Computed values

Gd3O4Br in Cmcm by r²SCAN -> Br 4p orbital occupancy per atom 5.4, barycentre of the filled part of the Br 4p band referenced to the valence band edge E_v -1.87 eV
Cs7Cd3Br13 in I4/mcm by r2SCAN+rVV10 -> Cs 5p orbital occupancy per atom 6.0, barycentre of the filled part of the Cs 5p band referenced to the valence band edge E_v -6.56 eV, Cd 4d orbital occupancy per atom 10, barycentre of the filled part of the Cd 4d band referenced to the valence band edge E_v -7.06 eV, Br 4p orbital occupancy per atom 5.7, barycentre of the filled part of the Br 4p band referenced to the valence band edge E_v -1.00 eV
Ba2Pd in Pnma by r²SCAN -> Ba 5p orbital occupancy per atom 6.0, centroid of the occupied Ba 5p PDOS (E_F = 0) -14.36 eV, Pd 4d orbital occupancy per atom 9.7, centroid of the occupied Pd 4d PDOS (E_F = 0) -2.69 eV
Nb3V5Ir4B8 in Pm by r²SCAN -> Nb 4d orbital occupancy per atom 4.2, centroid of the occupied Nb 4d PDOS (E_F = 0) -3.40 eV, V 3d orbital occupancy per atom 3.9, centroid of the occupied V 3d PDOS (E_F = 0) -2.49 eV, Ir 5d orbital occupancy per atom 7.8, centroid of the occupied Ir 5d PDOS (E_F = 0) -4.08 eV